DFT results

HSE06-D3//r²SCAN+rVV10 gives CO on amorphous Si3N4 with fluorine at 4.3 per nm² and NH at 4.3 per nm² (coverage 0.86 per nm², intact) (remark: not checked against measurements; one small patch, and a learned potential made the glass; the surface is metastable, as it has a lower form; at best metastable, as a reacted form is lower in r2SCAN+rVV10) an adsorption energy, negative when adsorption is favourable of -0.29 eV.